* monoclinic iron chromium vanadium oxide (FeCrVO₇) (space group C2/m, No. 12): r²SCAN+U calculated band gap 2.44 eV
* CsCl-type YTl (space group Pm3̄m, No. 221), spin-restricted: DFT (r2SCAN) calculated band gap 0.00 eV
* BaMnSi2O6 (space group P21): r²SCAN+U calculated band gap 3.79 eV
* monoclinic nickel zirconium sulfide (NiZr₂S₄) (space group Cm, No. 8): r²SCAN+rVV10 calculated band gap 0.15 eV
* AgFe(CO3)2 (space group R-3): DFT (r2SCAN) calculated band gap 1.09 eV
* tetragonal sodium zinc phosphide (NaZnP) (space group P4/nmm, No. 129): hybrid DFT (HSE06) calculated band gap 1.79 eV
* SrCaNCl (space group R-3m), start: r²SCAN: GW (G0W0@r²SCAN) calculated band gap 3.66 eV
* rhombohedral AlSbF₆ (space group R3̄, No. 148): hybrid DFT (HSE06) calculated band gap 6.03 eV
* La2SeS2 (space group Pnma), start: r²SCAN: GW (G0W0@r²SCAN) calculated band gap 1.80 eV
* La2NiScO6 (space group C2/m): r²SCAN+U calculated band gap 1.26 eV
* monoclinic Th(CO₃)₂ (space group C2/c, No. 15): r²SCAN+rVV10 calculated band gap 5.15 eV
* NbOBr2 (space group C2): HSE06+D3 calculated band gap 1.84 eV
* tetragonal sodium barium scandium phosphide (NaBaScP₂) (space group I4̄m2, No. 119): HSEsol calculated band gap 1.17 eV
* monoclinic Ba(SCN)Cl (space group P2₁/m, No. 11): hybrid DFT (HSE06) calculated band gap 5.25 eV
* triclinic KSb₂Se₄ (space group P1̄, No. 2): hybrid DFT (HSE06) calculated band gap 1.61 eV
* tetragonal HfPt₄Cu intermetallic (space group P4/mmm, No. 123): DFT (PBE) calculated band gap 0.00 eV